| crystal | space group | system | functional | remark | calculated band gap [eV] | lab value |
|---|---|---|---|---|---|---|
| BN | P6_3/mmc | NiAs-type starting geometry | DD-r2SCANH | - | 2.6 | BN (hexagonal, P63/mmc): band gap = 5.9 eV (direct) |
| purple plague (AuAl2) | Fm-3m | -1% biaxial strain in the (111) plane | r2SCAN | - | 0.0 | unstrained AuAl2 (Fm-3m): band gap = 0 eV (a metal, no gap) |
| TiVW | P4/nmm | - | PBEsol+DMFT | - | 0.0 | - |
| AlB3N3As | Cm | - | HSE06 | doubtful | 0.4 | - |
| ordered Ba0.875Ca0.125O | P-6m2 | - | HSE06 | - | 3.8 | - |
| ordered GaTe0.25Se0.25S0.5 | Cm | - | HSEsol | - | 1.7 | - |
| ordered In0.2Sc0.2Ga0.2Al0.4N | Cm | - | AK13 | - | 2.9 | - |
| Ca4Zn | I4/m | - | r2SCAN+SOC | - | 0.0 | - |
| PbGe4C | I-4m2 | pressurized to 3 GPa | HSE06 | - | 0.0 | - |
| Rb2CdCl2Br2 | I4/mmm | - | HSE06 | - | 4.0 | - |
| ordered Ga0.75Al0.25P0.5Sb0.5 | P3m1 | - | HSE06 | doubtful | 0.2 | - |
| PtNi4Al5 | P4/mmm | - | LDA | - | 0.0 | - |
| CaMg2N2O8 | P-3 | - | HSE06 | - | 6.9 | - |
| Ti4CO | P2/m | lattice fixed to that of Zr4CO | HSEsol | - | 0.0 | - |
| Hf2Cr3Mn | R-3m | - | HISS | - | 0.0 | - |
| Fr2MoAgI6 | Fm-3m | - | B1WC | - | 1.5 | - |
| TlSbF6 | C2/m | +0.5% equibiaxial strain in (001) | HSE06 | - | 5.4 | - |
| YBiO2I2 | P4mm | +3% equibiaxial strain in (001) | GW (G0W0 from r2SCAN) | - | 3.0 | - |
| Pb3MgSe2Te2 | R3m | - | PBEsol | - | 0.4 | - |
| ordered Cd0.8Mg0.2Se0.4Te0.6 | R3m | - | HSE06 | - | 1.1 | - |
| ordered YSc0.5In0.5N2 | Pmm2 | -2.4% axial strain in the [001] direction | HSE06 | - | 1.8 | - |
| AgCuCdSiTe4 | I-4 | - | r2SCAN+SOC | - | 0.4 | - |
| SnSi2Ge3 | P3m1 | -1.5% equibiaxial strain in (0001) | HSE06 | doubtful | 0.3 | - |
| AlBN2 | R3m | +3% (0001) biaxial strain, out-of-plane dimension fixed | DD-PBE0 | - | 4.8 | - |
| RbTaAs2 | I-42d | on the lattice of KTaAs2 | TASK | - | 0.8 | - |
| TiTaNi2Al4 | Pmm2 | - | HSE06 | - | 0.0 | - |
| Ca2GeSe4 | Ama2 | lattice fixed to that of Sr2GeSe4 | HSE06 | - | 2.7 | - |
| TiGe | P4/mmm | - | LDA | - | 0.0 | - |
| Ba2SrMg2P4 | C2/m | - | PBEsol+D3(BJ) | doubtful: the gap is so narrow that the bands may be crossed or inverted | 0.0 | - |
| Cu2CaSiS3Se | Cm | - | GW (G0W0 from PBEsol) | - | 2.3 | - |
| ordered Rb0.5K0.5AuSe0.5S0.5 | Amm2 | +1% (001) biaxial strain, out-of-plane dimension fixed | HSE06 | - | 2.8 | - |
| YPb2 | P2_1/m | - | r2SCAN+SOC | - | 0.0 | - |